According to ωB97X-D3(BJ), the gas-phase TS for protolytic formation of SiI(CH₃)₃ from SiCl(CH₃)₃ and HI with release of HCl (via the spin-singlet route) has a magnitude of ν_imag of 266 1/cm and a sum of Hirshfeld atomic charges Σq over the fragment from reactant 1 of 0.18 e.